Relaxed structures from a DFT study of BH3 adsorbed on Rh(100)

They can include metastable forms and reference structures, such as a clean host or a free molecule. Learned potentials proposed many of the starting structures, and made any amorphous part.

A slab (BH3Rh80), relaxed in rev-vdW-DF2 with the first 48 atoms held:
84
Lattice="10.7803 0 0 0 10.7803 0 0 0 22.5" pbc="T T F"
Rh 0 0 6
Rh 2.695 0 6
Rh 5.39 0 6
Rh 8.085 0 6
Rh 0 2.695 6
Rh 2.695 2.695 6
Rh 5.39 2.695 6
Rh 8.085 2.695 6
Rh 0 5.39 6
Rh 2.695 5.39 6
Rh 5.39 5.39 6
Rh 8.085 5.39 6
Rh 0 8.085 6
Rh 2.695 8.085 6
Rh 5.39 8.085 6
Rh 8.085 8.085 6
Rh 1.347 1.347 7.906
Rh 4.043 1.347 7.906
Rh 6.738 1.347 7.906
Rh 9.433 1.347 7.906
Rh 1.347 4.043 7.906
Rh 4.043 4.043 7.906
Rh 6.738 4.043 7.906
Rh 9.433 4.043 7.906
Rh 1.347 6.738 7.906
Rh 4.043 6.738 7.906
Rh 6.738 6.738 7.906
Rh 9.433 6.738 7.906
Rh 1.347 9.433 7.906
Rh 4.043 9.433 7.906
Rh 6.738 9.433 7.906
Rh 9.433 9.433 7.906
Rh 0 0 9.811
Rh 2.695 0 9.811
Rh 5.39 0 9.811
Rh 8.085 0 9.811
Rh 0 2.695 9.811
Rh 2.695 2.695 9.811
Rh 5.39 2.695 9.811
Rh 8.085 2.695 9.811
Rh 0 5.39 9.811
Rh 2.695 5.39 9.811
Rh 5.39 5.39 9.811
Rh 8.085 5.39 9.811
Rh 0 8.085 9.811
Rh 2.695 8.085 9.811
Rh 5.39 8.085 9.811
Rh 8.085 8.085 9.811
Rh 1.347 1.347 11.728
Rh 4.049 1.339 11.732
Rh 9.426 1.339 11.732
Rh 6.738 1.353 11.732
Rh 1.347 4.04 11.725
Rh 4.041 4.039 11.727
Rh 6.738 4.038 11.729
Rh 9.435 4.039 11.727
Rh 1.347 6.733 11.726
Rh 4.045 6.738 11.726
Rh 6.738 6.732 11.735
Rh 9.43 6.738 11.726
Rh 1.347 9.43 11.73
Rh 4.035 9.43 11.732
Rh 6.738 9.432 11.747
Rh 9.44 9.43 11.732
Rh 0.019 0 13.551
Rh 2.676 0 13.551
Rh 0.001 2.696 13.552
Rh 2.694 2.696 13.552
Rh 5.388 2.709 13.553
Rh 8.087 2.709 13.553
Rh 0.001 5.388 13.553
Rh 2.694 5.388 13.552
Rh 5.383 5.368 13.551
Rh 8.092 5.367 13.551
Rh 5.356 8.032 13.635
Rh 8.12 8.032 13.635
Rh 0.016 8.077 13.553
Rh 2.679 8.077 13.553
Rh 5.326 0.042 13.658
Rh 8.149 0.042 13.658
B 6.737 9.536 14.511
H 6.736 8.178 14.913
H 5.667 10.11 15.194
H 7.806 10.109 15.194

A slab (BH3Rh80), relaxed in rev-vdW-DF2 with the first 48 atoms held:
84
Lattice="10.7803 0 0 0 10.7803 0 0 0 22.5" pbc="T T F"
Rh 0 0 6
Rh 2.695 0 6
Rh 5.39 0 6
Rh 8.085 0 6
Rh 0 2.695 6
Rh 2.695 2.695 6
Rh 5.39 2.695 6
Rh 8.085 2.695 6
Rh 0 5.39 6
Rh 2.695 5.39 6
Rh 5.39 5.39 6
Rh 8.085 5.39 6
Rh 0 8.085 6
Rh 2.695 8.085 6
Rh 5.39 8.085 6
Rh 8.085 8.085 6
Rh 1.347 1.347 7.906
Rh 4.043 1.347 7.906
Rh 6.738 1.347 7.906
Rh 9.433 1.347 7.906
Rh 1.347 4.043 7.906
Rh 4.043 4.043 7.906
Rh 6.738 4.043 7.906
Rh 9.433 4.043 7.906
Rh 1.347 6.738 7.906
Rh 4.043 6.738 7.906
Rh 6.738 6.738 7.906
Rh 9.433 6.738 7.906
Rh 1.347 9.433 7.906
Rh 4.043 9.433 7.906
Rh 6.738 9.433 7.906
Rh 9.433 9.433 7.906
Rh 0 0 9.811
Rh 2.695 0 9.811
Rh 5.39 0 9.811
Rh 8.085 0 9.811
Rh 0 2.695 9.811
Rh 2.695 2.695 9.811
Rh 5.39 2.695 9.811
Rh 8.085 2.695 9.811
Rh 0 5.39 9.811
Rh 2.695 5.39 9.811
Rh 5.39 5.39 9.811
Rh 8.085 5.39 9.811
Rh 0 8.085 9.811
Rh 2.695 8.085 9.811
Rh 5.39 8.085 9.811
Rh 8.085 8.085 9.811
Rh 1.353 1.343 11.717
Rh 4.047 1.346 11.731
Rh 6.737 1.345 11.723
Rh 9.435 1.346 11.742
Rh 1.35 4.043 11.746
Rh 4.041 4.043 11.739
Rh 6.73 4.043 11.742
Rh 9.42 4.043 11.675
Rh 1.353 6.742 11.717
Rh 4.047 6.739 11.731
Rh 6.737 6.74 11.723
Rh 9.435 6.739 11.742
Rh 1.35 9.433 11.725
Rh 4.044 9.433 11.725
Rh 6.738 9.433 11.732
Rh 9.43 9.433 11.733
H 9.927 4.043 13.421
Rh 0.004 8.106 13.55
Rh 0.004 10.76 13.55
Rh 2.695 0 13.552
Rh 2.703 2.689 13.551
Rh 5.382 2.686 13.553
Rh 2.703 5.396 13.551
Rh 5.382 5.399 13.553
Rh 2.695 8.085 13.552
Rh 5.391 8.088 13.554
Rh 8.08 8.092 13.553
Rh 5.391 10.777 13.554
Rh 8.08 10.774 13.553
Rh 0.048 2.597 13.692
Rh 8.065 2.668 13.656
Rh 8.065 5.418 13.656
Rh 0.048 5.488 13.692
B 9.394 4.043 14.802
H 7.97 4.044 14.888
H 9.863 4.043 15.915
